Simulation summary

formula, space group, case, theory, remark, result
ordered HfSe₁.₇₅Te₀.₂₅, #156, "Cl replacing Se (Cl_Se) (site 4 of 7), site fraction 1/21", r2SCAN+D3(BJ), -, density of states within about 0.4 eV of the Fermi level 0.238 states/eV per atom
La₂CuZnSi₂, #187, "neutral missing La atom (v_La), 24 atoms/cell", TM, -, density of states within about 0.4 eV of the Fermi level 0.553 states/eV per atom
Hf₆Zr₂Mn, #189, "neutral missing Hf atom (v_Hf) (14-fold site), 27 atoms/cell", PBEsol, -, density of states within about 0.4 eV of the Fermi level 1.202 states/eV per atom
La₂AgGa₁₀, #12, "Zn replacing Ga (Zn_Ga) (site 1 of 4), site fraction 1/40", r2SCAN, -, density of states within about 0.4 eV of the Fermi level 0.267 states/eV per atom
hexagonal Sb₂Te, -, "Be replacing Sb (Be_Sb) (site 1 of 3), site fraction 1/24", r2SCAN+D3(BJ), -, density of states within about 0.4 eV of the Fermi level 0.150 states/eV per atom
Li₃AlCu₁₂, #229, -, AM05, -, density of states within about 0.4 eV of the Fermi level 0.309 states/eV per atom
Ca₂Ni₃As₄, #99, "Ge replacing As (Ge_As) (5-fold site), site fraction 1/16", r2SCAN+SOC, -, density of states within about 0.4 eV of the Fermi level 0.507 states/eV per atom
Sr₂Cu₃O₅, #65, "Br replacing O (Br_O) (site 1 of 3), 20% Br doping", LDA, -, density of states within about 0.4 eV of the Fermi level 0.172 states/eV per atom
Nb₆CuAs₂, #189, -, r2SCAN, -, density of states within about 0.4 eV of the Fermi level 0.779 states/eV per atom; highest zone-centre vibration of the computed cell 292.1 cm⁻¹
ordered Ge₂.₅Si₁.₅C₃, #8, "P replacing Ge (P_Ge) (site 4 of 5), site fraction 1/15", PBEsol, -, density of states within about 0.4 eV of the Fermi level 0.154 states/eV per atom
Hf₅In, #123, "Zr replacing Hf (Zr_Hf) (site 3 of 3), site fraction 1/20", r2SCAN+SOC, -, density of states within about 0.4 eV of the Fermi level 1.001 states/eV per atom
Fe₃Ge, #221, "Hf replacing Fe (Hf_Fe), site fraction 1/24", r2SCAN+rVV10, -, density of states within about 0.4 eV of the Fermi level 0.450 states/eV per atom; spin polarisation near the Fermi level -9.07 %; net spin moment of the cell 58.79 μB; largest spin moment on one atom 2.791 μB
Rh₇Co, #225, "neutral Co antisite on the Rh site (Co_Rh) (next to 2 Co and 10 Rh), 32 atoms/cell", r2SCAN, not the ground state, density of states within about 0.4 eV of the Fermi level 1.150 states/eV per atom; spin polarisation near the Fermi level -9.04 %; largest spin moment on one atom 2.338 μB
RuRh2Al3, P4/mmm, "neutral H interstitial, 24-atom cell", HSE06, -, density of states within about 0.4 eV of the Fermi level 0.145 states/eV per atom
CaPt₄Ag, #216, "neutral missing Pt atom (v_Pt), 24 atoms/cell", BEEF-vdW, -, density of states within about 0.4 eV of the Fermi level 0.563 states/eV per atom
Nb3MoN4, P-6m2, "B substituting for N (next to 6 Nb), 1 in 16", HSE06, -, density of states within about 0.4 eV of the Fermi level 0.253 states/eV per atom